Computed values

| Crystal | Space group | Functional | Result |
|---|---|---|---|
| Mo-Cr compound Mo5Cr | Cmmm | DFT-r2SCAN | magnetic moment 0.05 μB/atom |
| Y-Rh-Ga compound Y4Rh2Ga | R-3m | DFT-r2SCAN | reflectance (450 nm) 38 %; reflectance (550 nm) 44 %; reflectance (633 nm) 46 %; reflectance (650 nm) 49 % |
| Pd4Pt4Al | I4/mmm | DFT-r2SCAN | reflectance (450 nm) 64 %; reflectance (550 nm) 69 %; reflectance (633 nm) 73 %; reflectance (650 nm) 74 % |
| vanadium manganese arsenide VMnAs2 | P-3m1 | DFT-r2SCAN | electrons per atom (filled shells, V 3d) 3.9; band centre from the Fermi level (filled shells, V 3d) -2.01 eV; electrons per atom (filled shells, Mn 3d) 5.6; band centre from the Fermi level (filled shells, Mn 3d) -3.44 eV; electrons per atom (filled shells, As 4s) 1.7; band centre from the Fermi level (filled shells, As 4s) -11.62 eV |